trigonal Ni3PtSeTe3 (P3m1) by SevenNet-0 (machine-learned potential) => formation energy -0.19 eV/atom